First-principles data

| Crystal | Space group | Method | Result |
|---|---|---|---|
| intermetallic HfRe<sub>2</sub> | P6<sub>3</sub>/mmc | r²SCAN | resistivity times mean free path along worst axis 12.8 ×10⁻¹⁶ Ω m² |
| NaLi3Rh2O6 | C2/m | r²SCAN | resistivity times mean free path along worst axis 138 ×10⁻¹⁶ Ω m²; spin polarisation of current -100 % |
| MnNi7As2Te2 | I4/mmm | r²SCAN | resistivity times mean free path along worst axis 41.5 ×10⁻¹⁶ Ω m²; spin polarisation of current 0.0 % |
| Ce2PbH2 | I4/mmm | r²SCAN | resistivity times mean free path along worst axis 72.3 ×10⁻¹⁶ Ω m² |
| intermetallic BaPtIn | C2/m | r²SCAN | resistivity times mean free path along worst axis 55.6 ×10⁻¹⁶ Ω m² |
| Y<sub>5</sub>P<sub>4</sub>Se | Immm | r²SCAN | resistivity times mean free path along worst axis 45.0 ×10⁻¹⁶ Ω m² |
| intermetallic Ag<sub>2</sub>Au<sub>4</sub>Ga<sub>3</sub> | Cmce | r²SCAN | resistivity times mean free path along worst axis 15.8 ×10⁻¹⁶ Ω m² |
| intermetallic Dy<sub>2</sub>Co<sub>3</sub>Ga<sub>9</sub> | Cmcm | r²SCAN | resistivity times mean free path along worst axis 39.9 ×10⁻¹⁶ Ω m² |
| lanthanum titanium rhodium arsenide La<sub>2</sub>TiRh<sub>4</sub>As<sub>3</sub> | P-4m2 | r²SCAN | resistivity times mean free path along worst axis 34.7 ×10⁻¹⁶ Ω m² |
| NiCuSn | P42/mmc | r²SCAN | resistivity times mean free path along worst axis 14.5 ×10⁻¹⁶ Ω m² |
| intermetallic Pt<sub>3</sub>Sn<sub>4</sub> | C2/m | r²SCAN | resistivity times mean free path along worst axis 34.7 ×10⁻¹⁶ Ω m² |
| Sc<sub>5</sub>P<sub>4</sub>S | I4/m | r²SCAN | resistivity times mean free path along worst axis 27.9 ×10⁻¹⁶ Ω m² |
| intermetallic Ir<sub>5</sub>In<sub>3</sub> | Cmmm | r²SCAN | resistivity times mean free path along worst axis 21.4 ×10⁻¹⁶ Ω m² |
| barium iron scandium oxide Ba<sub>3</sub>Fe<sub>2</sub>ScO<sub>9</sub> | P-3m1 | r²SCAN+U | resistivity times mean free path along worst axis 39.4 ×10⁻¹⁶ Ω m²; spin polarisation of current 93 % |
| intermetallic MgCu<sub>5</sub>Zn<sub>2</sub> | Immm | r²SCAN | resistivity times mean free path along worst axis 9.11 ×10⁻¹⁶ Ω m² |
| Na2Au2Zn | Immm | r²SCAN | resistivity times mean free path along worst axis 22.7 ×10⁻¹⁶ Ω m² |
| ytterbium zinc arsenide YbZn<sub>2</sub>As<sub>2</sub> | P-3m1 | r²SCAN | resistivity times mean free path along worst axis 284 ×10⁻¹⁶ Ω m² |
| MnFe3B4 | Pmm2 | r²SCAN | resistivity times mean free path along worst axis 15.7 ×10⁻¹⁶ Ω m²; spin polarisation of current 31 % |
| intermetallic LaMgNiAl | Cmc2<sub>1</sub> | r²SCAN | resistivity times mean free path along worst axis 33.1 ×10⁻¹⁶ Ω m² |
| strontium lead fluoride Sr<sub>5</sub>Pb<sub>3</sub>F | I4/mcm | r²SCAN | resistivity times mean free path along worst axis 116 ×10⁻¹⁶ Ω m²; spin polarisation of current -43 % |
| intermetallic La<sub>4</sub>Ag<sub>3</sub>In | R-3m | r²SCAN | resistivity times mean free path along worst axis 19.8 ×10⁻¹⁶ Ω m² |
| Ba2CaAlSi2 | Ibam | r²SCAN | resistivity times mean free path along worst axis 65.5 ×10⁻¹⁶ Ω m²; spin polarisation of current 35 % |
| titanium rhodium phosphide TiRh<sub>2</sub>P<sub>12</sub> | C2/c | r²SCAN | resistivity times mean free path along worst axis 91.5 ×10⁻¹⁶ Ω m²; spin polarisation of current -40 % |
| Ba3Ir3In | Cmcm | r²SCAN | resistivity times mean free path along worst axis 60.3 ×10⁻¹⁶ Ω m² |
| titanium platinum silicide TiPtSi | Pnma | r²SCAN | resistivity times mean free path along worst axis 132 ×10⁻¹⁶ Ω m² |
| intermetallic SrIrPtGa<sub>2</sub> | P4/nmm | r²SCAN | resistivity times mean free path along worst axis 24.7 ×10⁻¹⁶ Ω m² |
| intermetallic Gd<sub>2</sub>YNi<sub>3</sub>Al<sub>3</sub> | Amm2 | r²SCAN | resistivity times mean free path along worst axis 29.8 ×10⁻¹⁶ Ω m² |
| intermetallic Hf<sub>5</sub>Ru<sub>4</sub>Ir | P4/mmm | r²SCAN | resistivity times mean free path along worst axis 28.3 ×10⁻¹⁶ Ω m² |
| Ag2Zn2Ga | C2/c | r²SCAN | resistivity times mean free path along worst axis 12.0 ×10⁻¹⁶ Ω m² |
| lithium cadmium oxide Li<sub>2</sub>Cd<sub>5</sub>O<sub>5</sub> | C2/m | r²SCAN | resistivity times mean free path along worst axis 243 ×10⁻¹⁶ Ω m² |
| CaSc2Pd4Zn | R-3m | r²SCAN | resistivity times mean free path along worst axis 13.7 ×10⁻¹⁶ Ω m² |
| Ti4InSb | C2/m | r²SCAN | resistivity times mean free path along worst axis 29.4 ×10⁻¹⁶ Ω m² |